According to HSE06, the Sn₂Te₅ (010) surface [C2/m, no. 12] (6.4 Å film) has an electron affinity of 4.37 eV.

According to MACE-MPA-0 (machine-learned potential), HgZn₂Se₂Te [P3m1, no. 156] has an energy of formation of -0.47 eV/atom.

At the r2SCAN level, the Ta₂VC₂ (112̄0) surface [R3̄m, no. 166] (4.6 Å film) shows a work function of 3.69 eV.

According to PBEsol, a neutral Cl vacancy in potassium dichloroiodate [C2/c, no. 15] (32-atom cell) has a largest shift of a host atom of 0.601 Å.

According to SG4, Cd incorporated on the Al sublattice in Sc₃Pt₂Al [C2/m, no. 12] (1 in 6) (remark: doubtful: it includes the strain energy of another functional's geometry) has a substitution energy of 0.47 eV.

At the r2SCAN level, the BaZn₃Ga (100) surface [I4mm, no. 107] (9.0 Å film) shows a calculated band gap of 0.00 eV.

According to r2SCAN, the (110) surface of ZrGeO4 [I41/amd] (11.9 Å film) has an ionization energy of 8.09 eV.

At the PBEsol+SOC level, Pt incorporated on the Mg sublattice in magnesium peroxide [Pa3̄, no. 205] (6.25% Pt) (remark: doubtful: the cell's symmetry or starting geometry may have kept it from a lower structure) shows a net spin moment of the cell of 1.947 μB, a largest spin moment on one atom of 1.165 μB and a largest orbital moment on one atom, in size of 0.359 μB.

According to PBEsol, a sheet of CdI2 has an electron affinity of 3.83 eV.

At the WC level, copper tantalum telluride [P4̄3m, no. 215] shows a calculated widest gap near the Fermi level of 1.077 eV and a calculated gap between filled and empty levels of 1.077 eV.

At the HSE06 level, a neutral Li-on-La antisite in LiLa2RuO6 [P21/c] (40-atom cell) (remark: not the ground state; doubtful) shows a calculated widest gap near the Fermi level of 0.480 eV.

According to PBEsol+SOC, the BaWFeP₂ (100) surface [I4̄m2, no. 119] (3.8 Å film) has a density of states within about 0.2 eV of the Fermi level of 0.629 states/eV per atom, a largest spin moment on one atom of 1.953 μB and a largest orbital moment on one atom, in size of 0.091 μB.